| Crystal | Space group | Case | Theory | Remark | Result |
|---|---|---|---|---|---|
| Ca2Cu4ZnGe3 | P-4m2 | neutral Zn-on-Ca antisite, 30-atom cell | HSE06 | - | density of states within about 0.4 eV of the Fermi level 0.306 states/eV per atom |
| strontium orthostannate (Sr2SnO4) | P42/ncm | Au-for-Sn substitution (AuSn), 1/4 substitution | HSE06 | doubtful | substitution energy 6.58 eV |